DFT results

amorphous SiO2 surface with 4.1 OH groups per square nanometer, reaction O-H* + O-Zr(NEt2)3* → (O)2Zr(NEt2)2* + HNEt2 (later ligand exchange; following O-H* + Zr(NEt2)4 → O-Zr(NEt2)3* + HNEt2; the grafted Zr is bonded to one O of the surface), calculated in a cell of 1.45 square nanometers / HSE06-D3(BJ)//r2SCAN+rVV10 with a ωB97M-V cluster correction (remark: r2SCAN+rVV10 missed its lab check on barriers; may be largely strain; one patch of a glass that a learned potential made) / activation barrier 0.20 eV / reverse barrier (from the adsorbed products) 0.85 eV / overall barrier (largest rise from any state to a later one, desorption included) 0.50 eV
GaN(10-10) passivated by one NH2 on each outermost Ga and one H on each outermost N, with 1.0 HCl per nm² adsorbed, simulation cell with a 0.99 nm² cross-section parallel to the surface / r2SCAN+rVV10 / number of broken back bonds in the cell 0
otherwise H-covered 3C-SiC(001)-2×1, reaction SiH3* + H* → SiH2* + H2(g) (elimination from an adsorbed fragment; the group's H leaves with the other site's H) at the two atoms of one dimer (Si-SiH3 and Si-H), cell cross-section 1.52 nm² parallel to the surface / rev-vdW-DF2//r2SCAN+rVV10 (remark: not checked against measurements) / activation barrier 2.63 eV
Bi3SbTe6 [R-3m], interstitial Zn, an ordered alloy / DFT-HSE06 (remark: a further charge may be stable; a lower state may be missing; this method missed its lab check) / highest stable charge 2 e / lowest stable charge 0.00 e
Ge, Os_{Ge}, lowest-energy configuration for each charge state / DFT-HSE06 (remark: a charge isn't stable at this strain) / transition level above the valence band top at a hydrostatic volume change of -1.5% (0/-1) 0.809 eV / transition level above the valence band top at a hydrostatic volume change of +1.5% (0/-1) 0.783 eV / transition level above the valence band top at +2% biaxial strain in the (001) plane in the most favourable orientation (0/-1) 0.538 eV / transition level above the valence band top at -1% strain under uniaxial stress along [110] in the most favourable orientation (0/-1) 0.715 eV / transition level above the valence band top at +1% strain under uniaxial stress along [110] in the most favourable orientation (0/-1) 0.701 eV
SiO2 film on the Si(001) substrate, O atom (bonded to 2 Si at 1.61 to 1.62 Å with an angle of 138°; 3.8 Å from the defect's centre; 0.3 Å into the Si from the interface) at C on Si's site with added H (charge 0; spin moment 1 μB; 3.7 Å into the Si from the interface) in a stack / PBEsol ΔSCF on HSE06 geometries (remark: atoms' shifts narrowly missed their lab check; one small model of the interface; the mean of any spin-split line) / core-level O 1s binding-energy shift (relative to the same atom without the defect) -0.04 eV
reaction MoH2Cp2* + H* → MoHCp2* + H2* on Si-terminated tetragonal MoSi2(112) precovered with 7.3 H per nm², 1.65 nm² of surface per periodic cell / rev-vdW-DF2 (remark: this method missed its lab check on clean surfaces' barriers; the surface itself rearranges) / activation barrier from the separately adsorbed reactants 1.04 eV
α-Al2O3, Re_{Al}, charge -1, spin 1/2, about C1 symmetry, nucleus: Al with 6 O at 1.85 to 2.00 Å, 3.55 Å from the atom with the most spin / DD-PBE0 on HSE06 geometries (remark: the isotropic part lacks core polarization) / isotropic ²⁷Al hyperfine coupling a 17.1 MHz / axial ²⁷Al hyperfine coupling b (A∥ = a + 2b) 1.26 MHz
reaction (Cp)* → cyclo[CCHCHCHCH]* + H* on Si-terminated MnP-type RhSi(011) (axes b < a < c) precovered with 12.6 Si per nm², 1.58 nm² of surface per periodic cell / optB88-vdW//rev-vdW-DF2 (remark: the same calculation in rev-vdW-DF2 missed its lab check on clean surfaces' barriers; the surface itself rearranges; the barrier may be too high, as the path starts above the reactants' lowest state; the search may have missed a lower arrangement of the layer) / activation barrier from the adsorbed reactant 1.24 eV / reverse activation barrier from the separately adsorbed products 1.44 eV
amorphous InGaZnO4 with 6.9 OH per nm², C atom (in C4H11O3Si; bonded to 3 H and C; one of 2 alike) of the adsorbed product of the step O-Si(OEt)3* + H2O → O-Si(OH)(OEt)2* + EtOH (earlier: Si(OEt)4 binds at O-H and loses OEt as EtOH), coverage 0.86 per nm² / PBEsol ΔSCF on r2SCAN+rVV10 geometries (remark: its lab check passed, but had no case like this; one small patch, and a learned potential made the glass; the surface is metastable, as it has a lower form; the product may have lower forms) / core-level C 1s binding energy (from the vacuum level of the adsorbate-free surface, calibrated to one measured line) 289.08 eV
monoclinic ZrO2, F_{i}-Ca_{Zr}, charge -3, atom: F with 2 Zr at 2.23 to 2.24 Å, 7 O at 2.38 to 2.75 Å and 1 Ca at 2.47 Å, part of the defect / r2SCAN ΔSCF (remark: such values missed their lab check, which had only other elements) / core-level F 1s binding-energy shift (relative to F on O's site at charge +1) -2.31 eV / initial-state part of the F 1s shift (relative to F on O's site at charge +1) -2.18 eV / final-state (screening) part of the F 1s shift (relative to F on O's site at charge +1) -0.13 eV
fluorinated wurtzite ZnO(10-10) with 11.9 F per nm², F atom (in F5Mo; bonded to Mo, and to Zn of the surface; F-Mo 2.09 Å, F-surface Zn 1.91 Å) of reacted MoF6 (split into F5MoO (with O from the slab, on Zn) and F (on Zn)), surface concentration Γ = 0.75 nm⁻² / HSE06 ΔSCF on r2SCAN+rVV10 geometries (remark: not checked against measurements; the surface is metastable, as it has a lower form; other products may be lower) / core-level F 1s binding-energy shift (relative to F bonded to Mo in gaseous MoF6) -1.70 eV
wurtzite AlN [P63mc], Ge on Al's site next to a vacancy of N, net spin 0 μB at charge +2 and 1 μB at charge +1 / HISS (remark: such values missed their lab check) / relaxation energy (charge +2, from the geometry of charge +1) 1.02 eV / Huang Rhys factor (charge +2, from the geometry of charge +1) 31 / effective phonon energy (charge +2, along the +2/+1 configuration coordinate) 28 meV / relaxation energy (charge +1, from the geometry of charge +2) 1.12 eV / Huang Rhys factor (charge +1, from the geometry of charge +2) 28 / effective phonon energy (charge +1, along the +2/+1 configuration coordinate) 34 meV
InP, O_{P}-N_{P}, charge state -1 / DFT-r2SCAN (remark: such values missed their lab check, which had only other elements; one k-point can split like atoms by about 0.3 eV) / initial-state In 3d binding-energy shift from the perfect crystal (one atom 1.0 Å from the defect's centre) -0.40 eV / initial-state In 3d binding-energy shift from the perfect crystal (one atom 2.8 Å from the defect's centre) 0.12 eV / initial-state In 3d binding-energy shift from the perfect crystal (one atom 2.9 Å from the defect's centre) 0.13 eV / initial-state In 3d binding-energy shift from the perfect crystal (mean over 2 atoms 3.2 Å from the defect's centre) -0.11 eV / initial-state P 2p binding-energy shift from the perfect crystal (mean over 2 atoms 3.5 Å from the defect's centre) -0.41 eV / initial-state In 3d binding-energy shift from the perfect crystal (one atom 4.2 Å from the defect's centre, the lower in value of 2 sorts there) -0.25 eV
monoclinic HfO2 [P2_1/c, no. 14], W_{Hf}-S_{O}, charge +1, spin 1/2, on the O site with 4 Hf at a mean 2.20 Å, about C1 symmetry, nucleus: O with 1 W at 1.86 Å and 2 Hf at 2.12 to 2.21 Å, 1.86 Å from the atom with the most spin / DFT-HSE06 / isotropic ¹⁷O hyperfine coupling a 2.56 MHz / axial ¹⁷O hyperfine coupling b (A∥ = a + 2b) -7.38 MHz / quadrupole coupling eQVzz/h of ¹⁷O 2.48 MHz / field-gradient asymmetry η 0.65 / net spin on the atom (in its Voronoi cell) 0.040 electrons / net p spin on the atom (in its PAW sphere) 0.010 electrons
clean Cu(111) surface, C atom (bonded to O and Co, and to Cu of the surface; one of 4 alike) of intact adsorbed Co2(CO)8, surface concentration Γ = 1.14 nm⁻² / r2SCAN+rVV10 (remark: at best metastable, as a reacted form is lower) / bond length C-O 1.17 Å / bond length C-Co 1.95 Å / bond length C-Cu (to the surface) 1.99 Å / height above the adsorbate-free surface's top heavy atom 2.0 Å
gas-phase protolysis Hf(N(CH3)2)4 + CH3CH(CH3)OH → Hf(CH3CH(CH3)O)(N(CH3)2)3 + HN(CH3)2 / ωB97X-D3(BJ) / Hf-O distance (new bond in the first product) 1.95 Å / Hf-O Mayer bond order (new bond in the first product) 1.01 / Hirshfeld charge on the Hf in the first product 0.72 e / H-N distance (new bond in the second product) 1.01 Å / H-N Mayer bond order (new bond in the second product) 0.98
tetragonal ZrO2:La,W (P42/nmc, 12.5% La and 6.25% W relative to all cations), stress-free, Zr26La4W2O64 SQS supercell, one configuration / DFT-PBEsol (remark: not checked against measurements; the tetragonal cell is distorted, and is tetragonal only on average) / shortest edge of the pseudocubic cell 5.129 Å / middle edge of the pseudocubic cell 5.161 Å / longest edge of the pseudocubic cell 5.281 Å
amorphous In-Ga oxide (In:Ga = 1:2), O atom (neighbours In at 2.11 Å (which has 6 O), In at 2.20 Å (5 O), In at 2.24 Å (5 O), In at 2.29 Å (6 O)), defect-free, quenched sample 2, 1 eV broadening, energy scale calibrated to ZnO's measured peak / r2SCAN with a full core hole (remark: such values missed their lab check; a learned potential made the glass) / onset of the O K-edge absorption (where the cross-section reaches 0.25 Mb) 531.44 eV / centroid of the O K-edge absorption (over 528 to 548 eV) 538.31 eV / peak energy of the O K-edge absorption (1st of 4 peaks) 532.9 eV / peak energy of the O K-edge absorption (2nd of 4 peaks) 535.8 eV / peak energy of the O K-edge absorption (3rd of 4 peaks) 539.6 eV / peak energy of the O K-edge absorption (4th of 4 peaks) 544.7 eV
SiH(CH3)3 on N(CH3)2/Mo(110) at a precoverage of 4.5 N(CH3)2/nm², 1.12 nm² of surface per periodic cell / r2SCAN+rVV10//rev-vdW-DF2 (remark: the same calculation in rev-vdW-DF2 missed its lab check on clean surfaces; an adsorbed state may be short-lived; it may split as it lands) / change in adsorption energy from the clean surface (positive if weaker) 0.17 eV
the reaction CH3CH2OH* → CH3CHOH* + H* on Ru(0001) precovered with 0.6 cymene per nm², 1.59 nm² cell, cymene: p-cymene / r2SCAN+rVV10//rev-vdW-DF2 (remark: not checked against measurements) / reaction energy (each species adsorbed separately) -0.21 eV
amorphous In-Ga-Zn-O (In:Ga:Zn = 2:1:2), O atom (bonded to 2 In and 1 Ga; 3.07 Å from the defect) at interstitial H (charge -1; as H on metal; nearest metals In at 1.8 Å, In at 2.0 Å, Zn at 2.4 Å, Zn at 2.7 Å and In at 3.2 Å) / DFT-r2SCAN (remark: such values missed their lab check; a learned potential made the glass; usually not the lowest form at this charge) / quadrupole coupling C_Q of ¹⁷O 4.17 MHz / field-gradient asymmetry η 0.17
c-In2O3, Au_{In}, charge +1, spin 1/2, on the In site with 6 O at a mean 2.18 Å, about Ci symmetry, nucleus: In with 6 O at 2.12 to 2.27 Å, 3.35 Å from the atom with the most spin, mean of 2 alike / DFT-HSE06 (remark: this charge is never the stable one; the isotropic part lacks core polarization) / principal ¹¹⁵In hyperfine value (smallest in size) -10.5 MHz / principal ¹¹⁵In hyperfine value (middle in size) -10.8 MHz / principal ¹¹⁵In hyperfine value (largest in size) -10.8 MHz
CdTe, H_{i}-H_{i}, charge 0, D2d symmetry, local vibrational mode: the 3rd highest of 5, mainly a rattling of the whole H2 molecule / DFT-r2SCAN / harmonic wavenumber 438 cm-1 / harmonic wavenumber (64-site cell, one k-point) 439 cm-1 / harmonic wavenumber (D in place of H at both of the defect's H) 311 cm-1
reaction Hf(N(CH3)2)Cp(NH)* → Hf(N(CH3)2)(Cp)* + NH* on Hf/N-terminated HfN(100) / harmonic transition-state theory on optB88-vdW//rev-vdW-DF2 (remark: the same calculation in rev-vdW-DF2 missed its lab check on barriers) / log10 of the forward rate constant in s⁻¹ (200 °C) -8.4 / log10 of the forward rate constant in s⁻¹ (300 °C) -4.6 / log10 of the forward rate constant in s⁻¹ (400 °C) -2.0 / log10 of the backward rate constant in s⁻¹ (300 °C, per site at unit coverages) 8.4
ordered In0.125Al0.875N [Cm, no. 8], Ir_{In}, ordered phase of the alloy / DFT-HSE06 / distance from the Ir atom to its nearest neighbour, N (charge -1) 2.07 Å / displacement of the Ir atom from the lattice site (charge -1) 0.18 Å / distance from the Ir atom to its nearest neighbour, N (charge -2) 2.01 Å / displacement of the Ir atom from the lattice site (charge -2) 0.47 Å
bare Pt(111) surface, ordered monolayer of the thiol C10H5F17S (R-SH → RS* + ½ H2, R = 1H,1H,2H,2H-perfluorodecyl), packing density 2.5 molecules/nm², 1 per supercell / BEEF-vdW on rev-vdW-DF2 geometries (remark: not checked against measurements) / reaction energy per molecule (from the uncoated surface and the gas, negative if favourable) -1.99 eV / work function of the uncoated surface 5.92 eV
surface reaction CF3CHCHC(CF3)O* → CF3CCHC(CF3)O* + H* over θ-CuAl2(101) (Al/Cu termination) / optB88-vdW//rev-vdW-DF2 (remark: the same calculation in rev-vdW-DF2 missed its lab check; the surface itself rearranges) / activation barrier from the adsorbed reactant 1.38 eV
amorphous Ga2O3, O atom (bonded to 3 Ga; 4.00 Å from the defect) (the higher in coupling of 2 such) at interstitial H (charge -1; as a hydroxyl; nearest metals Ga at 2.4 Å, Ga at 2.6 Å, Ga at 3.0 Å, Ga at 3.4 Å and Ga at 3.4 Å) / DFT-r2SCAN (remark: such values missed their lab check; a learned potential made the glass; metals trap two of the electrons; includes a lasting rearrangement of the glass) / quadrupole coupling C_Q of ¹⁷O 6.18 MHz / field-gradient asymmetry η 0.47
clean Ir(111) surface, C atom (bonded to 3 H and N; one of 10 alike) of intact adsorbed Ta(NMe2)5, surface concentration Γ = 0.98 nm⁻² / PBEsol ΔSCF on r2SCAN+rVV10 geometries (remark: not checked against measurements; partly dissociated, with a bond stretched by over 18%; the hole is probably overscreened in this small cell; a charge-transfer final state, so the main line may lie higher) / core-level C 1s binding-energy shift (relative to C bonded to 3 H and N in gaseous Ta(NMe2)5, after adding the adsorbate-free surface's work function) 0.61 eV
solid Bi2(Et)4Te, crystal of discrete molecules, P43212, 4 f.u. per primitive cell / r2SCAN-D4//rev-vdW-DF2 (remark: the same calculation in rev-vdW-DF2 missed its lab check on differences between like compounds; melting and decomposition are ignored; this method overstates metal-organics' vapor pressures, on average over tenfold; a very soft mode may overstate the entropy and pressure) / log10 of the vapor pressure in Pa (25 °C) -3.1 / log10 of the vapor pressure in Pa (100 °C) 1.2 / log10 of the vapor pressure in Pa (150 °C) 3.2 / log10 of the vapor pressure in Pa (200 °C) 4.8 / sublimation temperature at a vapor pressure of 1 Torr 395 K
aqueous oxidation of the Si-As bond of SiH2(OH)-AsH2 (a cluster model of arsenic-doped silicon) by H2O2 with HF, extra explicit H2O: 3, etchant: 1 M and preassociated, oxidation: multistep / ωB97M-V/C-PCM//B3LYP-D4 (remark: this method missed its lab check; the change with temperature is unreliable) / log10 of the Eyring rate per bond in s⁻¹ (80 °C, 1 mol/L of preassociated etchant) -0.9